Simulation summary

With DFT (LDA), we obtain for RuRh [I4_1/amd, #141] (remark: doubtful: it includes the strain energy of another functional's geometry) a formation enthalpy of 0.07 eV atom⁻¹.

Calculations on Zr2TaRh9 [P-3m1] with PET-OMat-S (machine-learned potential) yield a formation enthalpy of -0.67 eV atom⁻¹.

Calculations on TiAg2Zn [I4/mmm, #139] with revTPSS yield a formation enthalpy of -0.03 eV atom⁻¹.

With DFT-HSE06, we obtain for ordered Mg0.5Cd0.25Zn0.25Se0.5S0.5 [Amm2, #38] a formation enthalpy of -1.13 eV atom⁻¹.

Calculations on Sc4YN5 [I4/m] with DFT (LDA) (remark: doubtful: it includes the strain energy of another functional's geometry) yield a formation enthalpy of -2.24 eV atom⁻¹.

Calculations on BeZnSnSiAs4 [I-4, #82] with DFT (LDA) (remark: doubtful: it includes the strain energy of another functional's geometry) yield a formation enthalpy of -0.15 eV atom⁻¹.

Calculations on Hf2SnSe6 [P-3m1] with DFT-PBEsol (remark: doubtful: it includes the strain energy of another functional's geometry) yield a formation enthalpy of -1.00 eV atom⁻¹.

Calculations on BeHg3S4 [I-42m, #121] with rVV10 yield a formation enthalpy of -0.41 eV atom⁻¹.

With rVV10, we obtain for LaH2Br [R-3m, #166] a formation enthalpy of -1.25 eV atom⁻¹.

Calculations on ZnSb2 [Pna2_1, #33] with r²SCAN+rVV10 yield a formation enthalpy of -0.04 eV atom⁻¹.

Calculations on ordered BaZnSi0.5Ge0.5 [P-6m2, #187] with LAK (remark: doubtful: it includes the strain energy of another functional's geometry) yield a formation enthalpy of -0.46 eV atom⁻¹.

With DFT-HSE06, we obtain for ordered Hg0.4Zn0.6S0.2Se0.8 [R3m, #160] a formation enthalpy of -0.63 eV atom⁻¹.